Y3Sc3In2N8 [Pm], Hg substituting for In (site 1 of 2), 1 in 4 by r2SCAN => lattice parameter a 6.636 Å, lattice parameter b 3.341 Å, length of lattice vector c 9.958 Å, average distance from the dopant site to its 6 nearest neighbors 2.487 Å, volumetric strain based on volume per atom 0.707 %